trigonal zirconium oxysulfide [P3m1]
functional: rev-vdW-DF2
formation energy: -2.54 eV per atom

orthorhombic AlB2As3 [Fmm2]
functional: PET-MAD-S 1.6 (machine-learned potential)
remark: doubtful: it includes the strain energy of another functional's geometry
formation energy: 0.29 eV per atom

hexagonal SrZn5 [P6/mmm]
functional: r²SCAN
remark: doubtful: it includes the strain energy of another functional's geometry
formation energy: -0.23 eV per atom

trigonal Mg4SSe3 [P3m1]
functional: PET-MAD-S 1.6 (machine-learned potential)
formation energy: -1.52 eV per atom

monoclinic Ge2Bi2SeTe4 [Cm]
functional: LDA
formation energy: -0.08 eV per atom

rhombohedral indium monotelluride [R3m]
functional: PBE+D3(BJ)
formation energy: -0.27 eV per atom
observed: InTe (I4/mcm): formation enthalpy = -17.2 kcal/mol (298 K)

orthorhombic Ca2HfO4 [Pbam]
functional: MACE-MPA-0 (machine-learned potential)
formation energy: -3.42 eV per atom

monoclinic In4Al2P3Sb2As [Cm]
functional: PBEsol
formation energy: -0.21 eV per atom

hexagonal MoRu3 [P63/mmc]
functional: PET-OMat-S (machine-learned potential)
formation energy: -0.06 eV per atom

PbSnZr2O6 [P4/mmm]
functional: SevenNet-l3i5 (machine-learned potential)
formation energy: -2.32 eV per atom

tetragonal SrGdCuO4 [I4mm]
functional: PBEsol
formation energy: -2.32 eV per atom

ZrVF6 [I4/mmm]
functional: PBEsol
formation energy: -3.28 eV per atom